First-principles data

crystal & space group & case & method & remark & result \\
\hline
rhombohedral GaInO4Zn & #160 & La dopant on an In site (LaIn), modeled as ordered, uncharged defects at 1E20/cm³ & HSE06 (partly with r2SCAN force constants) + T-matrix and Boltzmann transport & the same calculation in r2SCAN missed its lab check; the real, disordered material conducts heat much less well & phonon thermal conductivity parallel to the c-axis at T = 300 K 16.0 W/(m K) \\
cubic C & #227 & Na interstitial (Na_i), defects of charge -1 at 1 × 10²⁰ cm⁻³, no scattering by free electrons or holes & r2SCAN + T-matrix and Boltzmann transport & this method missed its lab check on dopants that give free carriers & κ_lat at 300 K with defect-induced IFC changes alone (defect mass set to zero) 533 W/(m K) \\
4H-CSi & - & Zn dopant on a Si site (ZnSi), 4H phase, 1×10²⁰ cm⁻³ defects on Si h sites, charge state -1, 1 unpaired spin each, without free-carrier scattering, orientationally averaged & HSE06 (partly with r2SCAN force constants) + T-matrix and Boltzmann transport & the same calculation in r2SCAN missed its lab check on dopants that give free carriers; the defect's scattering is probably a little low; leaves out scattering by the defect's spin or reorientation; rough, as its electronic state depends on the k-points & lattice thermal conductivity at 300 K with a boundary scattering length of 20 nm 24.7 W/(m K); lattice thermal conductivity at 300 K with a boundary scattering length of 100 nm 50.4 W/(m K); lattice thermal conductivity at 300 K with a boundary scattering length of 1000 nm 86.1 W/(m K) \\
diamond-cubic Ge & Fd-3m & Na on Ge's site, charge -3, Na relaxed off the site, like an interstitial beside a vacancy, no free-carrier scattering & HSE06 (partly with r2SCAN force constants) + T-matrix and Boltzmann transport & the same calculation in r2SCAN missed its lab check on dopants that give free carriers; rough, as it's largely extrapolated to long waves; from a small supercell, whose images affect the defect strongly; rough, as an atom is too loosely held to be harmonic & κL at 300 K with 1 × 10²¹ defects/cm³ 8.60 W/(m K) \\